Computed values

Compound & Space group & Functional & Remark & Exothermicity of the reaction with ice [eV per molecule] \\
\hline
CaCr3P4O14 & #14 & r²SCAN+U & the crystal is unstable & 1.45 \\
BaCr3P4O14 & #14 & r²SCAN+U & the crystal is unstable & 1.13 \\